{"formula": "(100) surface of δ-ZnCl2", "case": "reaction Zn* + en(g) → Zn(en)* (en = ethylenediamine) at a top Zn atom (originally bonded to 4 Cl), 1.82 nm² supercell", "xc": "r²SCAN+rVV10", "remark": "not checked against measurements", "reaction energy of the ligand's uptake [eV]": -1.43}
{"formula": "amorphous Al2O3 with 7.2 F/nm²", "case": "reaction Al(acac)2* + F* + Sn(acac)2(g) → Al(acac)3* + SnF(acac)(g) at a top Al atom (originally bonded to 2 O and 2 F), 1.11 nm² supercell", "xc": "HSE06-D3(BJ)//r²SCAN+rVV10", "remark": "not checked against measurements; a state may be metastable; crowded by its periodic images; one patch of a glass that a learned potential made; the surface is metastable, as it has a lower form", "reaction energy of the ligand's uptake [eV]": 0.28}
{"formula": "glassy HfF4", "case": "reaction Hf(hfac)* + F* + Hhfac(g) → Hf(hfac)2* + HF(g) at a top Hf atom (originally bonded to 6 F), 1.39 nm² supercell", "xc": "r²SCAN+rVV10", "remark": "not checked against measurements; a state may be metastable; one site of one small amorphous model", "reaction energy of the ligand's uptake [eV]": -0.33}
{"formula": "chlorinated monoclinic HfO2(-111), with 9.2 Cl per nm²", "case": "reaction Hf(OCH3)2* + Cl* + CH3OH(g) → Hf(OCH3)3* + HCl(g) at a top Hf atom (originally bonded to 4 O and 3 Cl), 1.31 nm² cell", "xc": "HSE06-D3(BJ)//r²SCAN+rVV10", "remark": "not checked against measurements; includes the strain of a crowded layer; may include a rearrangement of the surface", "reaction energy of the ligand's uptake [eV]": -0.11}
{"formula": "fluorinated (-111) surface of monoclinic HfO2 with 18.3 F atoms per nm²", "case": "reaction Hf(HCOO)2* + F* + HCOOH(g) → Hf(HCOO)3* + HF(g) at a top Hf atom (originally bonded to already come out onto the surface, 6.3 Å from its site, and has 6 F), rebuilt surface, 1.31 nm² simulation cell", "xc": "r²SCAN+rVV10", "remark": "not checked against measurements; the surface has many rebuilt forms, and lower ones may exist; the surface is metastable, as it has a lower form", "reaction energy of the ligand's uptake [eV]": -0.05}
{"formula": "α-AlF3(11-20) slab", "case": "reaction Al* + F* + SiCl4(g) → AlCl* + SiFCl3(g) at a top Al atom (originally bonded to 5 F), 1.39 nm² supercell", "xc": "r²SCAN+rVV10", "remark": "not checked against measurements", "reaction energy of the ligand's uptake [eV]": -0.27}
{"formula": "glassy HfOF2", "case": "reaction Hf* + F* + Hhfac(g) → Hf(hfac)* + HF(g) at a top Hf atom (originally bonded to 6 F), 1.39 nm² supercell", "xc": "r²SCAN+rVV10", "remark": "not checked against measurements; a state may be metastable; one site of one small amorphous model", "reaction energy of the ligand's uptake [eV]": -0.31}
{"formula": "SrF2 (111) surface", "case": "reaction Sr* + F* + Hacnac(g) → Sr(acnac)* + HF(g) (acnac = 4-iminopent-2-en-2-olate) at a top Sr atom (originally bonded to 7 F), 1.29 nm² supercell", "xc": "HSE06-D3(BJ)//r²SCAN+rVV10", "remark": "not checked against measurements", "reaction energy of the ligand's uptake [eV]": 0.73}
{"formula": "fivefold site on the (100) surface of ScF3", "case": "reaction Sc(HCOO)2* + F* + HCOOH(g) → Sc(HCOO)3* + HF(g) at a top Sc atom (originally bonded to 5 F), 1.62 nm² supercell", "xc": "rev-vdW-DF2//r²SCAN+rVV10", "remark": "not checked against measurements; a state may be metastable", "reaction energy of the ligand's uptake [eV]": 0.27}
{"formula": "HfF4 (100) surface", "case": "reaction Hf(NMe2)2* + F* + Ga(NMe2)3(g) → Hf(NMe2)3* + GaF(NMe2)2(g) at a top Hf atom (originally bonded to 6 F), 1.52 nm² supercell", "xc": "r²SCAN+rVV10", "remark": "not checked against measurements; a state may be metastable", "reaction energy of the ligand's uptake [eV]": 1.38}
{"formula": "surface-fluorinated β-Ga2O3(010), 11.6 F nm⁻²", "case": "reaction GaI* + F* + HI(g) → GaI2* + HF(g) at a top Ga atom (originally bonded to 3 F and 2 O), 1.37 nm² supercell", "xc": "rev-vdW-DF2//r²SCAN+rVV10", "remark": "not checked against measurements; a state may be metastable; the surface is metastable, as it has a lower form", "reaction energy of the ligand's uptake [eV]": 0.37}
{"formula": "fluorinated bixbyite In2O3(111) with 3.4 F/nm²", "case": "reaction In(C2H5)* + F* + Zn(C2H5)2(g) → In(C2H5)2* + ZnF(C2H5)(g) at a top In atom (originally bonded to 3 O and 3 F), 1.78 nm² supercell", "xc": "RPBE//r²SCAN+rVV10", "remark": "not checked against measurements; a state may be metastable", "reaction energy of the ligand's uptake [eV]": 0.91}
{"formula": "LaF3 (0001) surface", "case": "reaction La(CH3)* + F* + Al(CH3)3(g) → La(CH3)2* + AlF(CH3)2(g) at a top La atom (originally bonded to 9 F), 1.33 nm² supercell", "xc": "rev-vdW-DF2//r²SCAN+rVV10", "remark": "not checked against measurements", "reaction energy of the ligand's uptake [eV]": 0.88}
{"formula": "bare MgO(100)", "case": "reaction Mg* + CH3COOH(g) → Mg(CH3COO)* + H* (on O) at a top Mg atom (originally bonded to 5 O), 1.41 nm² cell", "xc": "HSE06-D3(BJ)//r²SCAN+rVV10", "remark": "not checked against measurements", "reaction energy of the ligand's uptake [eV]": -1.66}
{"formula": "MgCl2 (10-14) surface", "case": "reaction Mg* + PEt3(g) → Mg(PEt3)* at a top Mg atom (originally bonded to 5 Cl), 1.56 nm² supercell", "xc": "rev-vdW-DF2//r²SCAN+rVV10", "remark": "not checked against measurements", "reaction energy of the ligand's uptake [eV]": -1.18}
{"formula": "InF3 (01-12) surface", "case": "reaction In* + F* + Si(CH3)3(OCH3)(g) → In(OCH3)* + SiF(CH3)3(g) at a top In atom (originally bonded to 6 F), 1.17 nm² supercell", "xc": "ωB97M-V//r²SCAN+rVV10", "remark": "not checked against measurements", "reaction energy of the ligand's uptake [eV]": -0.41}
{"formula": "ZrF4(100) in the β phase", "case": "reaction Zr* + CH3CN(g) → Zr(CH3CN)* at a top Zr atom (originally bonded to 6 F), 1.54 nm² supercell", "xc": "RPBE//r²SCAN+rVV10", "remark": "not checked against measurements", "reaction energy of the ligand's uptake [eV]": -0.56}
{"formula": "NiCl2(10-14)", "case": "reaction Ni(CF3COO)* + Cl* + CF3COOH(g) → Ni(CF3COO)2* + HCl(g) at a top Ni atom (originally bonded to 5 Cl), 1.44 nm² cell", "xc": "RPBE//r²SCAN+rVV10", "remark": "not checked against measurements", "reaction energy of the ligand's uptake [eV]": 0.74}
{"formula": "LiF (100) surface", "case": "reaction Li* + F* + H(Me2amd)(g) → Li(Me2amd)* + HF(g) (Me2amd = N,N'-dimethylacetamidinate) at a top Li atom (originally bonded to 5 F), 1.18 nm² supercell", "xc": "RPBE//r²SCAN+rVV10", "remark": "not checked against measurements", "reaction energy of the ligand's uptake [eV]": 2.50}
{"formula": "SnF4 (001) surface", "case": "reaction Sn* + TMEDA(g) → Sn(TMEDA)* (TMEDA = tetramethylethylenediamine) at a top Sn atom (originally bonded to 6 F), 1.65 nm² supercell", "xc": "RPBE//r²SCAN+rVV10", "remark": "not checked against measurements", "reaction energy of the ligand's uptake [eV]": -0.93}
{"formula": "bare TiO2 anatase (101)", "case": "reaction Ti* + CH3OH(g) → Ti(OCH3)* + H* (on O) at a top Ti atom (originally bonded to 5 O), 1.55 nm² supercell", "xc": "RPBE//r²SCAN+rVV10", "remark": "not checked against measurements", "reaction energy of the ligand's uptake [eV]": -0.22}
{"formula": "ZnF2 (110) surface", "case": "reaction Zn(acac)* + F* + Sn(acac)2(g) → Zn(acac)2* + SnF(acac)(g) at a top Zn atom (originally bonded to 5 F), 1.65 nm² supercell", "xc": "r²SCAN+rVV10", "remark": "not checked against measurements; a state may be metastable; crowded by its periodic images", "reaction energy of the ligand's uptake [eV]": 0.16}
{"formula": "(110)-oriented rutile SnO2 with a bare surface", "case": "reaction Sn(acnac)* + Hacnac(g) → Sn(acnac)2* + H* (on O) (acnac = 4-iminopent-2-en-2-olate) at a top Sn atom (originally bonded to 5 O), 1.29 nm² supercell", "xc": "r²SCAN+rVV10", "remark": "not checked against measurements; a state may be metastable; sensitive to the slab's thickness", "reaction energy of the ligand's uptake [eV]": -0.20}
{"formula": "bare bixbyite Sc2O3(111)", "case": "reaction Sc* + CF3COOH(g) → Sc(CF3COO)* + H* (on O) at a top Sc atom (originally bonded to 5 O), 1.67 nm² cell", "xc": "RPBE//r²SCAN+rVV10", "remark": "not checked against measurements; a state may be metastable", "reaction energy of the ligand's uptake [eV]": -1.53}
{"formula": "YF3 (010) surface", "case": "reaction Y* + F* + SiH4(g) → YH* + SiH3F(g) at a top Y atom (originally bonded to 8 F), 1.66 nm² supercell", "xc": "RPBE//r²SCAN+rVV10", "remark": "not checked against measurements", "reaction energy of the ligand's uptake [eV]": 1.21}